First-principles data

r2SCAN gives Ge3Si (P3m1) (under biaxial strain of +0.75% in the (0001) plane) a strain-induced change in total energy of 1.264 meV atom⁻¹ and a mean biaxial stress (tension positive) of 1.482 GPa.

MACE-MPA-0+D3(BJ) (machine-learned potential) gives HfSeTe (P2/m) (ε = +2.4% along [100], all other strain components zero) a strain-induced change in total energy of 1.642 meV atom⁻¹ and a uniaxial stress σ (positive in tension) of 0.776 GPa.